| Compound | Symmetry | Theory | Result |
|---|---|---|---|
| Sc₃Pt₂Ga₃ | P6̄2m, hexagonal | r²SCAN | elastic stiffness constant C11 157 GPa; elastic stiffness constant C12 93.8 GPa; elastic stiffness constant C13 87.1 GPa; elastic stiffness constant C33 132 GPa; elastic stiffness constant C44 70.2 GPa |
| potassium dawsonite (KAl(CO₃)(OH)₂) | - | r²SCAN | elastic stiffness constant C44 21.6 GPa; elastic stiffness constant C55 3.4 GPa; elastic stiffness constant C66 4.9 GPa |
| Sr₂SnO(PO₄)₂ | C2/c, monoclinic | r²SCAN | elastic stiffness constant C11 177 GPa; elastic stiffness constant C12 61.7 GPa; elastic stiffness constant C13 75.5 GPa; elastic stiffness constant C22 234 GPa; elastic stiffness constant C23 67.9 GPa; elastic stiffness constant C33 142 GPa |
| Y₂PdTe | Cmcm, orthorhombic | r²SCAN+rVV10 | elastic stiffness constant C44 37.2 GPa; elastic stiffness constant C55 57.6 GPa; elastic stiffness constant C66 25.5 GPa |
| Ca₂MnGaS₅ | Cmc2₁, orthorhombic | r²SCAN | elastic stiffness constant C44 19.8 GPa; elastic stiffness constant C55 33.8 GPa; elastic stiffness constant C66 30.5 GPa |
| C7H6ClN5Zn | Cc | r²SCAN+rVV10 | elastic stiffness constant C11 27.0 GPa; elastic stiffness constant C12 16.2 GPa; elastic stiffness constant C13 15.3 GPa; elastic stiffness constant C22 37.4 GPa; elastic stiffness constant C23 14.1 GPa; elastic stiffness constant C33 16.3 GPa |
| V9Ir | C2/m | r²SCAN | elastic stiffness constant C11 310 GPa; elastic stiffness constant C12 159 GPa; elastic stiffness constant C13 182 GPa; elastic stiffness constant C22 285 GPa; elastic stiffness constant C23 205 GPa; elastic stiffness constant C33 272 GPa |
| La₄PtPTe₂ | P2/m, monoclinic | r²SCAN+rVV10 | elastic stiffness constant C11 87.5 GPa; elastic stiffness constant C12 48.5 GPa; elastic stiffness constant C13 45.8 GPa; elastic stiffness constant C22 105 GPa; elastic stiffness constant C23 51.0 GPa; elastic stiffness constant C33 95.6 GPa |